NaZn2BO3F2 [C2], at 5 gigapascals; r2SCAN (remark: doubtful); enthalpy difference with respect to the R32 structure: -83.26 meV per atom